DFT results

compound & space group & case & measured & functional & result \\
\hline
orthorhombic Pa4N5Te3 & No. 63 & - & - & r2SCAN meta-GGA & calculated band gap 0.0 eV \\
monoclinic CsLaTh2O6 & No. 12 & - & - & DD-RSH-CAM & calculated band gap by DD-RSH-CAM 5.38 eV \\
triclinic Bi4W2TeO15 & No. 1 & neutral missing oxygen atom, oxygen chemical potential at its upper limit & - & r2SCAN+U & formation energy 1.9 eV \\
trigonal Ca23GeSb8(BO3)8 & No. 143 & - & - & r2SCANh & calculated band gap 1.6 eV \\
NiTe2 & Pnnm & - & NiTe2 (P-3m1): formation enthalpy = -21 kcal/mol (298 K) & r2SCAN meta-GGA & formation energy -0.2 eV/atom \\
MoS8 & P-1 & - & - & r2SCAN+D4 & mean surface energy of the equilibrium shape 0.28 J/m²; share of the equilibrium shape on its main form of face 71 %; flatness of the equilibrium shape 4.64; elongation of the equilibrium shape 1.04; formation energy of a 5 nm particle -0.220 eV per atom \\
perovskite cadmium hafnate & - & - & - & r2SCAN meta-GGA & shear modulus 85 GPa; Young's modulus 223 GPa \\
orthorhombic MgBeGeO4 & No. 62 & (021)-oriented surface & - & r2SCAN meta-GGA & surface energy 1.6 J/m2 \\